Computed values

According to HSE06 (partly with r2SCAN force constants) + T-matrix, Ta(Ga) in rhombohedral ZnInGaO₄ (indium gallium zinc oxide) [R3m] (ordered model, charge +2) (remark: not checked against measurements; the defect's scattering is probably a little low; a charged defect's resonance can depend on the cell's size; the real, disordered material conducts heat much less well) has a lowest resonant phonon-scattering frequency, sharp or broad, from the scattering phase shifts of 3.1 THz.
At the r2SCAN + T-matrix level, Liᵢ in corundum (alumina) (charge +1) (remark: not checked against measurements; the defect's scattering is probably a little low; a charged defect's resonance can depend on the cell's size) shows a lowest resonant phonon-scattering frequency, sharp or broad, from the scattering phase shifts of 11 THz.
At the PBEsol (partly with r2SCAN force constants) + T-matrix level, Cu on C's site in 3C-SiC [F-43m] (charge +2, 1 unpaired electron) (remark: not checked against measurements; the defect's scattering is probably a little low; a charged defect's resonance can depend on the cell's size; leaves out scattering by the defect's spin or reorientation; rough, as its electronic state depends on the k-points; sensitive to a small gap between the defect's levels) shows a lowest resonant phonon-scattering frequency, sharp or broad, from the scattering phase shifts of 2.6 THz.
At the HSE06 (partly with r2SCAN force constants) + T-matrix level, Co on Ge's site in diamond-cubic Ge [Fd-3m] (neutral, 1 unpaired electron) (remark: not checked against measurements; leaves out scattering by the defect's spin or reorientation; from a small supercell, whose images affect the defect strongly) shows a lowest resonant phonon-scattering frequency, sharp or broad, from the scattering phase shifts of 1.8 THz.
At the PBEsol (partly with r2SCAN force constants) + T-matrix level, S(Si) in c-silicon (charge +1, 1 unpaired electron) (remark: not checked against measurements; leaves out scattering by the defect's spin or reorientation; from a small supercell, whose images affect the defect strongly) shows a lowest resonant phonon-scattering frequency, sharp or broad, from the scattering phase shifts of 6.7 THz.
At the HSE06 (partly with r2SCAN force constants) + T-matrix level, Mo on B's site in zinc-blende BP [F-43m] (neutral, 1 unpaired electron) (remark: not checked against measurements; leaves out scattering by the defect's spin or reorientation; rough, as its electronic state depends on the k-points; the force constants are rough) shows a lowest resonant phonon-scattering frequency, sharp or broad, from the scattering phase shifts of 3.5 THz.
According to PBEsol (partly with r2SCAN force constants) + T-matrix, Fe(B) in c-boron nitride (neutral, 5 unpaired electrons) (remark: not checked against measurements; leaves out scattering by the defect's spin or reorientation) has a lowest resonant phonon-scattering frequency, sharp or broad, from the scattering phase shifts of 7.1 THz.
At the PBEsol (partly with r2SCAN force constants) + T-matrix level, Crᵢ in w-aluminum nitride (charge +3, 3 unpaired electrons) (remark: not checked against measurements; the defect's scattering is probably a little low; a charged defect's resonance can depend on the cell's size; leaves out scattering by the defect's spin or reorientation) shows a lowest resonant phonon-scattering frequency, sharp or broad, from the scattering phase shifts of 3.8 THz.